{"formula": "BaIn2Sb", "sg": "P4mm", "xc": "HSE", "density of states within about 0.4 eV of the Fermi level [states/eV per atom]": 0.234}
{"formula": "In3AlSb4", "sg": "C2/m", "case": "(100) slab, 7.0 Å thick layer", "xc": "HSE", "calculated band gap [eV]": 0.00}
{"formula": "AuO", "sg": "C2/c", "case": "neutral O vacancy, 32-atom cell, O-rich", "xc": "HSE", "remark": "doubtful: it includes the strain energy of another functional's geometry", "defect formation energy [eV]": 1.50}
{"formula": "MnNiZn6", "sg": "P4/mmm", "xc": "r²SCAN", "net moment [μB/atom]": 0.40}
{"formula": "SrScPO", "sg": "Pmc21", "xc": "r²SCAN", "calculated widest gap near the Fermi level [eV]": 1.699, "calculated gap between filled and empty levels [eV]": 1.699}
{"formula": "C-type yttrium oxide", "case": "cerium on the yttrium site (site 1 of 2), 1-in-16 replacement", "xc": "GGA-PBEsol", "net spin moment of the cell [μB]": 1, "largest spin moment on one atom [μB]": 0.824}
{"formula": "Sr2CoAuN", "sg": "P4/mmm", "xc": "r²SCAN", "density of states within about 0.4 eV of the Fermi level [states/eV per atom]": 0.424}
{"formula": "Zr4GeC2S", "sg": "P-6m2", "case": "(11-20) slab, 5.0 Å thick layer", "xc": "WC", "remark": "doubtful: it includes the strain energy of another functional's geometry", "surface energy [J/m2]": 2.34}
{"formula": "TlCuTiTe3", "sg": "P21/m", "case": "(010) slab, 5.8 Å thick layer", "xc": "r²SCAN", "work function [eV]": 4.86}
{"formula": "RhCu2In", "sg": "I-4m2", "case": "neutral copper vacancy (site 2 of 2), 32-site supercell", "xc": "r²SCAN", "density of states within about 0.4 eV of the Fermi level [states/eV per atom]": 0.365}
{"formula": "Nb4Au", "sg": "C2/m", "xc": "r²SCAN", "shortest distance between two atoms [Å]": 2.743}
{"formula": "Cr4Fe", "sg": "C2/m", "case": "(001) slab, 9.5 Å thick layer", "xc": "GGA-PBEsol", "density of states within about 0.2 eV of the Fermi level [states/eV per atom]": 1.069, "spin polarisation near the Fermi level [%]": 9.77, "largest spin moment on one atom [μB]": 1.667}
{"formula": "Ru3Pt2Ag", "sg": "Cm", "case": "(010) slab, 4.1 Å thick layer", "xc": "r²SCAN", "surface energy [J/m2]": 2.28}
{"formula": "In2Al2GaP3S3", "sg": "Pmm2", "xc": "r²SCAN", "density [g/cm³]": 3.532, "mean distance to the nearest neighbour [Å]": 2.335, "lattice constant a [Å]": 3.909, "lattice constant b [Å]": 11.91, "lattice constant c [Å]": 5.479, "mean distance from Ga to its 4 nearest neighbours [Å]": 2.369}
{"formula": "BaMgAsH", "sg": "P3m1", "case": "selenium on the arsenic site, 1-in-9 replacement", "xc": "rev-vdW-DF2", "remark": "doubtful: it includes the strain energy of another functional's geometry", "substitution energy [eV]": 0.13}
{"formula": "Sr2Ti2Bi2OF2", "sg": "I4/mmm", "case": "(100) slab, 8.1 Å thick layer", "xc": "r2SCAN+SOC", "calculated band gap [eV]": 0.00}